Computed values

rhombohedral Sc7NiCl12 (R-3, No. 148), calcium atom occupying a scandium lattice site (Ca_Sc) (next to 6 Cl), 1 of 14 replaced / DFT (PBEsol) / substitution energy -1.42 eV
tetragonal Ru3CoAl4 (P4/mmm, No. 123), copper atom occupying a cobalt lattice site (Cu_Co), 1 of 4 replaced / DFT (PBEsol) / substitution energy 0.36 eV
orthorhombic GaBiO4 (Cmmm, No. 65), chlorine atom occupying an oxygen lattice site (Cl_O) (next to 1 Bi and 2 Ga), 1 of 16 replaced / PBEsol+D3(BJ) (remark: doubtful: it includes the strain energy of another functional's geometry) / substitution energy 1.22 eV
Rh3Si (I4/mcm), Al substituting for Si, 1 in 8 / hybrid DFT (HSE06) / substitution energy 0.29 eV
tetragonal NiAu2In (P4/mmm, No. 123), platinum atom occupying a gold lattice site (Pt_Au), 1 of 16 replaced / DFT (r2SCAN) / substitution energy -0.62 eV
monoclinic yttrium oxyorthogermanate (Y2GeO5) (C2/c, No. 15), silicon atom occupying an oxygen lattice site (Si_O) (site 5 of 5), 1 of 20 replaced / r2SCAN+rVV10 / substitution energy 7.83 eV
CsCl-type ruthenium monosilicide (Pm-3m, No. 221), vanadium atom occupying a ruthenium lattice site, 1 of 16 replaced / DFT (r2SCAN) (remark: doubtful) / substitution energy 1.25 eV
mullite-type Bi2Al4O9, indium atom occupying an aluminum lattice site (In_Al) (6-fold site), 1 of 8 replaced / hybrid DFT (HSE06) / substitution energy 4.62 eV
hexagonal Zr5Ge3 (P63/mcm, No. 193), tin atom occupying a zirconium lattice site (Sn_Zr) (8-fold site), 1 of 20 replaced / DFT (PBEsol) / substitution energy 2.11 eV
RbPt2Se3 (R-3m), Br substituting for Se, 1 in 12 / DFT (r2SCAN) / substitution energy 0.76 eV
trigonal NiCu2Zn3 (P-3m1, No. 164), silver atom occupying a copper lattice site (Ag_Cu) (site 3 of 3), 1 of 12 replaced / optB86b-vdW (remark: doubtful: it includes the strain energy of another functional's geometry) / substitution energy 0.34 eV
trigonal tantalum digermanide (TaGe2) (P3212, No. 153), molybdenum atom occupying a tantalum lattice site (Mo_Ta), 1 of 9 replaced / hybrid DFT (HSE06) / substitution energy 0.57 eV
Sr8RhAu2 (C2/m), Cu substituting for Au, 1 in 6 / hybrid DFT (HSE06) / substitution energy 1.60 eV
tetragonal BaSrAg2Te2F2 (P4mm, No. 99), chlorine atom occupying a fluorine lattice site (Cl_F), 1 of 8 replaced / DFT (r2SCAN) / substitution energy 2.65 eV
α-elemental tin, substitutional titanium impurity (Ti_Sn), 1 of 32 replaced / DFT (PBEsol) / substitution energy 1.93 eV
rhombohedral silver orthoarsenate (Ag3AsO4) (R3c, No. 161), hydrogen atom occupying an oxygen lattice site (H_O) (1-fold site), 1 of 16 replaced / DFT (PBEsol) / substitution energy 2.34 eV
Cr3Si-type triniobium aluminide, palladium atom occupying an aluminum lattice site (Pd_Al), 1 of 16 replaced / SevenNet-0 (machine-learned potential) / substitution energy 0.11 eV
tetragonal Y2O2BrI (P4mm, No. 99), selenium atom occupying a bromine lattice site (Se_Br), 1 of 4 replaced / r2SCAN+D3(BJ) / substitution energy 2.57 eV
Nb3Ir (Pm-3n), Ge substituting for Ir, 1 in 8 / PET-MAD-S 1.6 (machine-learned potential) / substitution energy 0.53 eV
hexagonal La2O3 (P-3m1), Pb substituting for La, 1 in 18 / DFT (PBEsol) / substitution energy 6.86 eV
Ba3PAs (Cmmm), Se substituting for As (4-fold site), 1 in 6 / hybrid DFT (HSE06) (remark: doubtful) / substitution energy -1.09 eV
Pt7In (Fm-3m), Sn substituting for In, 1 in 4 / PET-OMAD-S (machine-learned potential) / substitution energy -0.11 eV
Al (Immm), Ir substituting for Al, 1 in 48 / DFT (r2SCAN) (remark: doubtful) / substitution energy -2.16 eV
Sr2RuZnO6 (C2/m), K substituting for Sr, 1 in 8 / SevenNet-l3i5 (machine-learned potential) / substitution energy 3.81 eV
La2Ni4GeSb3 (P-4m2), Bi substituting for Sb (4-fold site), 1 in 12 / PET-MAD-S 1.6 (machine-learned potential) / substitution energy 0.94 eV
orthorhombic Sr2PdSn3 (Fmmm, No. 69), platinum atom occupying a palladium lattice site (Pt_Pd), 1 of 4 replaced / MACE-MPA-0 (machine-learned potential) / substitution energy -0.18 eV
cubic titanium trialuminide, iridium atom occupying an aluminum lattice site (Ir_Al), 1 of 24 replaced / DFT (LDA) (remark: doubtful: it includes the strain energy of another functional's geometry) / substitution energy -2.13 eV
orthorhombic La2Pt4CuSi3 (C222, No. 21), ruthenium atom occupying a platinum lattice site (Ru_Pt) (site 1 of 3), 1 of 12 replaced / SevenNet-l3i5 (machine-learned potential) (remark: doubtful) / substitution energy 0.35 eV
Ru2Al3 (I4/mmm), Co substituting for Al (next to 6 Al and 8 Ru), 1 in 15 / DFT (r2SCAN) / substitution energy 1.99 eV
AsS (P212121), Se substituting for S (site 1 of 2), 1 in 16 / DFT (LDA) (remark: doubtful: it includes the strain energy of another functional's geometry) / substitution energy 0.29 eV
orthorhombic LaCrS3 (Pnma, No. 62), antimony atom occupying a sulfur lattice site (Sb_S) (next to 2 Cr), 1 of 24 replaced / DFT (PBEsol) / substitution energy 2.78 eV
orthorhombic Ti7As2S2 (Imm2, No. 44), oxygen atom occupying a sulfur lattice site (O_S), 1 of 6 replaced / hybrid DFT (HSE06) / substitution energy 0.08 eV